First-principles data

amorphous-phase InGaZnO4, O atom (bonded to 1 In and 2 Ga; to 2 In and 2 Ga without the defect; 2.78 Å from the defect) at interstitial H (charge -1; as a hydroxyl; nearest metals Zn at 2.3 Å, Ga at 2.4 Å, Zn at 2.6 Å, Ga at 2.7 Å and Zn at 2.7 Å) by HSE06 on r²SCAN geometries (remark: such values missed their lab check; a learned potential made the glass; the structure isn't a minimum in HSE06; it may ionize in a larger cell; metals trap two of the electrons, and in HSE06 such forms are almost never as stable as charge +1; includes a lasting rearrangement of the glass) => ¹⁷O QCC (C_Q) 4.20 MHz
bare Cu(111) surface relative to amorphous SiO2 with 4.1 OH nm⁻², initial uptake of pentakis(dimethylamido)tantalum after the inhibitor bis(dimethylamino)dimethylsilane (100 Pa; a layer with a one-molecule gap in each cell wherever it stays), precursor at 10 Pa by transition-state theory on optB88-vdW//r²SCAN+rVV10 (no better than guessing on published processes) (remark: r2SCAN+rVV10 missed its lab check on sticking probabilities; first steps on ideal surfaces, not a film's selectivity; one patch of a glass that a learned potential made; the slab has a lower form; this approach missed its lab check on selectivity; uptake on Cu(111) may be too high; uptake on SiO2 may be too high) => base-10 logarithm of the uptake rate on Cu(111) relative to SiO2 at 150 °C 0.0, base-10 logarithm of the uptake rate on Cu(111) relative to SiO2 at 250 °C -0.1, base-10 logarithm of the uptake rate on Cu(111) relative to SiO2 at 350 °C -0.4
the reaction cyclo[C(C(C)(CH2))CHCC(C)CHCH]* → CH2C(C)C(CHC)CHCHCC* on Ru(10-11) by rev-vdW-DF2 (remark: not checked against measurements) => reaction energy with each species adsorbed separately -0.21 eV
a-InGaZnO (In:Ga:Zn = 4:1:1), O atom (neighbours Ga at 1.87 Å (which has 5 O), In at 2.08 Å (6 O), In at 2.14 Å (5 O); 2.56 Å from the defect) at an O vacancy (charge 0; the missing O was bonded to 3 In and 1 Zn; nearest metals In at 1.7 Å, In at 2.1 Å, Zn at 2.3 Å, In at 2.4 Å and Zn at 3.3 Å) by HSE06 ΔSCF on r²SCAN geometries (remark: not checked against measurements; a learned potential made the glass; it may ionize in a larger cell) => O 1s chemical shift in binding energy, referenced to the average of all O sites in the defect-free film 0.26 eV
beta-Ga2O3, vacancy on the O sublattice (V_O), charge +1, spin 1/2, on the O site with 3 Ga at a mean 1.91 Å, about Cs symmetry, nucleus: O with 3 Ga at 1.85 to 1.90 Å, 3.47 Å from the atom with the most spin, mean of 2 alike by DD-PBE0 on HSE06 geometries (remark: this charge is never the stable one) => ¹⁷O A_iso -17.1 MHz, ¹⁷O axial hyperfine parameter b with A∥ = a + 2b -2.17 MHz, oxygen-17 quadrupole coupling constant (QCC) 7.01 MHz, atomic spin population (Voronoi partitioning) 0.019 electrons
Al self-diffusion along the coherent interface of Al(111) with Ti-terminated TiN(111), matched at 1:1 surface cells, rotated by 0°, TiN strained by -5.6% and -5.6% by RPBE (remark: the same calculation in r2SCAN missed its lab check; an idealized interface) => Q along [-101] (formation + migration) 1.24 eV, Q along [1-21] (formation + migration) 1.24 eV
wurtzite BeO, Si substituting for Be (Si_Be), in the growth that favours it most, with chemical potentials relative to the elements of 0 eV for Si and -1.37 eV for Be by r²SCAN with HSE06 band edges (remark: not checked against measurements) => formation energy in the +1 charge state with the Fermi level at the valence band maximum -0.10 eV, formation energy in the 0 charge state with the Fermi level at the valence band maximum 6.35 eV, formation energy in the -1 charge state with the Fermi level at the valence band maximum 14.40 eV, formation energy in the -2 charge state with the Fermi level at the valence band maximum 22.18 eV
neutral Li atom interacting with a neutral Ta atom in vacuum, lowest electronic state found, classical scattering by the repulsive part of the potential, by centre-of-mass energy by scalar-relativistic PBE0 (remark: not checked against measurements) => σMT(E = 100 eV) 2.10 Å², σMT(E = 300 eV) 1.13 Å², σMT(E = 1000 eV) 0.511 Å², σMT(E = 3000 eV) 0.216 Å²
amorphous indium-gallium oxide (1:5 In:Ga), O atom (bonded to 1 In and 2 Ga; 3.94 Å from the defect) at an O vacancy (charge +2; the missing O was bonded to 1 In and 3 Ga; nearest metals In at 2.0 Å, Ga at 2.2 Å, Ga at 2.4 Å, Ga at 2.8 Å and Ga at 3.3 Å) by r2SCAN (remark: such values missed their lab check; a learned potential made the glass; includes a lasting rearrangement of the glass) => ¹⁷O QCC (C_Q) 5.05 MHz, asymmetry parameter of the nuclear quadrupole interaction 0.21
gaseous GeBr2I, name: dibromoiodogermyl radical by r²SCAN-D4//ωB97X-D3(BJ) (remark: not checked against measurements; probably a little low, as the bonds to iodine come out too short) => VEA 2.88 eV, E(neutral) − E(anion) at the anion's equilibrium geometry 4.03 eV
dissociation step *CCCCC → *CCCC + *C on the (111) facet of Ir by rev-vdW-DF2 (remark: not checked against measurements) => reaction energy with each species adsorbed separately -0.15 eV
AlMeCl2 adsorbed on bare cubic TaN(100), distorted, coverage 0.65 per nm², intact by rev-vdW-DF2 (remark: the thin slab distorts; the surface is metastable, as it has a lower form) => length of the shortest adsorbate-to-surface Cl-Ta bond 2.62 Å
atomic fluorine adsorbed on a freestanding buckled honeycomb monolayer of antimony by r²SCAN+rVV10 with spin–orbit coupling (remark: such values missed their lab check) => (0/+1) thermodynamic transition level above the valence band edge -0.31 eV, (0/+1) thermodynamic transition level below the conduction band edge 1.54 eV, (+1/0) charge transition level relative to the vacuum level -5.11 eV, (−1/0) thermodynamic transition level above the valence band edge 0.52 eV, (−1/0) thermodynamic transition level below the conduction band edge 0.71 eV, (0/-1) charge transition level relative to the vacuum level -4.28 eV
the aqueous cleavage of the Si-O bond of Si(OH)3-OAl(OH)2(H2O) (a cluster model of a silicate of Al) by OH⁻, 3 further explicit waters, etchant at 1 mol/L, an alternative to the lowest path found, associative path by r²SCAN-D4/SMD//B3LYP-D4 (remark: this method missed its lab check; the metal has fewer neighbors than in many solids, so may react far more easily than its film; the metal may hold too few waters; forms with a further bridge, which can be much lower, were left out) => Gibbs free energy of activation ΔG‡ at 25 °C for the greatest climb from the reactants or any previously reached minimum 103.5 kJ/mol
zinc-blende GeSi (F-43m), vacancy–H defect pair (V_Si–H_i), an ordered alloy, charge -1, spin 1, about C3v symmetry, nucleus: Ge with 4 Si at 2.40 Å, 4.06 Å from the atom with the most spin, mean of 3 alike by HSE06 => atomic spin population (Voronoi partitioning) 0.024 electrons, s-orbital spin population in the atom's PAW sphere 0.002 electrons, p-orbital spin population in the atom's PAW sphere 0.013 electrons, d-orbital spin population in the atom's PAW sphere 0.001 electrons
Ge2Ni2Y (I4/mmm) by RPBE (remark: not checked against measurements) => specific Sharvin conductance, (001) plane 0.711 ×10¹⁵ S/m², specific Sharvin conductance, (100) plane 0.600 ×10¹⁵ S/m², specific Sharvin conductance, (110) plane 0.585 ×10¹⁵ S/m², specific Sharvin conductance, (101) plane 0.645 ×10¹⁵ S/m², specific Sharvin conductance, (111) plane 0.613 ×10¹⁵ S/m², orientation-averaged ballistic conductance per unit area 0.655 ×10¹⁵ S/m²
SiO2(101) (α-cristobalite) with a surface hydroxyl density of 4.9 nm⁻² in the form of single silanols, etch step (*O)2SiF2 + HF(g) + HF(g) → (*O)SiF3 + *OH + HF(g) (HF breaking the Si-O back bond, with a second HF as the proton's relay; once the site has reacted with 1 HF), 1.63 nm² cell by HSE06-D3(BJ)//r²SCAN+rVV10 (remark: r2SCAN+rVV10 missed its lab check on barriers; a higher saddle may lie on the way) => intrinsic activation energy (relative to the adsorbed reactant) 1.56 eV, transition-state energy relative to the separated reactants 0.28 eV, reverse activation energy from the adsorbed products 1.01 eV
clean Mo(110) surface, reaction Mo(CO)6 → Mo(CO)5* + CO* at a full inhibitor layer of 2,2,6,6-tetramethyl-3,5-heptanedione (enol) (bound by Hthd → C11H19O2* + ½ H2; 1.3 per nm²), less one molecule per cell,, 1.54 nm² cell by r²SCAN+rVV10 (remark: not checked against measurements) => ΔE_rxn (separated reactants → adsorbed products) -5.87 eV
DB_Si (Si2O back-bond configuration) with added F near the HfO2/Si(001) interface, 0.5 Å into the Si from interface 1, the upper (001) face of Si against HfO2 by HSE06 (remark: one site in one model; the site was built around H, so may be tight; a lower structure may be missing; not checked against measurements) => defect passivation energy with chemical potentials set by F2 molecules (Fermi energy at Si midgap, negative if exothermic) -5.31 eV, passivation energy with HF, releasing 1/2 H2 (negative if exothermic, Fermi level at Si midgap) -2.41 eV
dissociation of Si(SiH3)F3 into Si(SiH3)F2 and F in the gas phase by ωB97M-V//ωB97X-D3(BJ) (remark: not checked against measurements) => bond dissociation energy at 0 K 6.83 eV
third intermediate in the aqueous cleavage of the Si-N bond of Si(NH2)2-NH in the ring Si(NH2)2NH(SiH2NH) (a cluster model of silicon nitride) by water (helped by H3PO4), 3 further explicit waters, etchant at 1 mol/L, associative path; at this point: adduct by B3LYP-D4/C-PCM => length of the Si–N bond to the leaving group 2.026 Å, Si–O bond distance (new bond) 1.627 Å, ∠(new ligand–central atom–leaving group) 94 degrees
C15 Al2Ca (Fd-3m), r2SCAN structure by PBEsol + Boltzmann transport with a constant mean free path (remark: the same calculation in r2SCAN missed its lab check) => normal Hall coefficient at 295 K (low field, negative for n-type conduction) 3.14 ×10⁻¹⁰ m³/C
TiO2 in the rutile structure with Si occupying 1 of the Ti sites in 8 formula units, (110) film at +2% biaxial strain, space group C2, the ideal rutile cell's axes a ≤ b by r²SCAN+rVV10 (remark: not checked against measurements; for one orientation of the dopants) => cell parameter a 4.559 Å, b lattice parameter 4.559 Å, lattice parameter c 2.980 Å, V per formula unit 30.96 Å^3, largest departure of a unit-cell angle from 90° 1.6 degrees
vacuum-separated HfO2 (111) slab containing 5 cation layers and constructed from the monoclinic structure (space group P21/c), with 3 H2O taken up on each face per 49 Å² cell by r²SCAN+rVV10 (remark: not checked against measurements; sensitive to the arrangement of H; the k-mesh can miss a band edge) => depth of the bulk conduction band minimum below the mean vacuum level of the two faces 2.12 eV
single substitutional S impurity in the surface plane of Pd(111) by r²SCAN+rVV10 on rescaled rev-vdW-DF2 geometries (remark: the same calculation in rev-vdW-DF2 missed its lab check on pure metals) => energy to replace one palladium atom with sulfur, using gaseous H2S minus H2 as the source and solid palladium as the sink -1.08 eV, segregation energy relative to the equivalent site 4.5 Å below the surface (negative if this site is favored) -1.07 eV
bare (001) surface of C54-TiSi2, surface Si atom (bonded to Ti, and to 2 O of the adsorbate; 0.7 Å above the adsorbate-free surface's top heavy atom) beside reacted RuO4 (split into O3Ru (on Si and Ti) and O (on Si and Ti)), coverage 0.64 per nm² by RPBE ΔSCF on r²SCAN+rVV10 geometries (remark: its lab check passed, but had no case like this; the thin slab distorts; the surface is metastable, as it has a lower form; other products may be lower) => Si 2p3/2 core-electron binding energy (CEBE) from EF on a scale anchored to one measured line 100.28 eV, XPS chemical shift of Si 2p3/2 from the substrate component 1.21 eV
dissociation of SiHBr2 into SiBr2 and H in the gas phase by B2GP-PLYP-D3(BJ)//ωB97X-D3(BJ) (remark: not checked against measurements) => bond dissociation energy at 0 K 2.01 eV
a-InGaZnO (In:Ga:Zn = 3:1:1), O atom (bonded to 4 In; 2.83 Å from the defect) at an O vacancy (charge 0; the missing O was bonded to 3 In; nearest metals In at 1.7 Å, In at 2.0 Å, In at 2.6 Å, Zn at 3.3 Å and In at 3.6 Å) by LAK on r²SCAN geometries (remark: such values missed their lab check; a learned potential made the glass) => ¹⁷O QCC (C_Q) 3.31 MHz
gaseous SiF2(OSiH3), name: difluoro(siloxo)silicon by ωB97M-V//ωB97X-D3(BJ) => Si 3s character of the orbital vacated on vertical ionization 36 %, Si 3p character of the orbital vacated on vertical ionization 31 %, F 2p character of the orbital vacated on vertical ionization 14 %, O 2p character of the orbital vacated on vertical ionization 11 %, fraction of the vertically ionized orbital outside the occupied free-atom shells 6 %, RMS radius of the orbital vacated by vertical ionization 1.5 Å
Cu2O(100) model of the Cu native oxide, with 5.6 bridging OH sites per nm², reaction OH* + EtOH → OEt* + H2O (EtOH = ethanol), 1.43 nm² cell by rev-vdW-DF2//r²SCAN+rVV10 (remark: r2SCAN+rVV10 missed its lab check on barriers; a lower path may exist) => Ea from the adsorbed state 0.74 eV, transition-state energy relative to the separated reactants 0.07 eV
Al on In's site with added H near the interface of amorphous Al2O3 on bixbyite In2O3(001), 1.1 Å into the bixbyite In2O3 from interface 1 by HSE06 (remark: one site in one model; not checked against measurements) => binding energy (positive if bound) relative to interstitial H 7.3 Å into the bixbyite In2O3 (Fermi level at the VBM of bixbyite In2O3) -0.52 eV, binding energy (positive if bound) relative to interstitial H 7.3 Å into the bixbyite In2O3 (Fermi level at mid-gap of bixbyite In2O3) 1.04 eV, binding energy (positive if bound) relative to interstitial H 7.3 Å into the bixbyite In2O3 (Fermi level at the CBM of bixbyite In2O3) 1.04 eV
gaseous RhO⁻, triplet, anion of: rhodium monoxide by ωB97X-D3(BJ) => q_Hirshfeld(Rh) -0.51 e, q_Hirshfeld(O) -0.49 e, Hirshfeld atomic spin population of rhodium 1.36, Hirshfeld atomic spin population of oxygen 0.64